Calculated properties

* clean monoclinic ZrO2(-111), ordered monolayer of C6H6O (R-OH → RO* + H*, R = phenyl, H* on a surface anion): optB88-vdW on rev-vdW-DF2 geometries (remark: not checked against measurements; a small difference, which magnifies errors) ΔE per added molecule (2.25 → 4.51 molecules/nm², ΔE < 0 favorable) -1.2 eV